Computed values

When triclinic La₂W₂O₉ is calculated with DFT-r2SCAN, the La RMS displacement per axis at 298 K is 0.081 Å, the W RMS displacement per axis at 298 K is 0.066 Å and the O RMS displacement per axis at 298 K is 0.096 Å.